First-principles data

monoclinic YSc4InN6 [Cm, #8] (under +1.2% shear between [010] and [001]) was studied in PET-OMat-S (machine-learned potential), where its elastic strain energy equals 0.698 meV per atom and its tangential stress equals 1.501 GPa.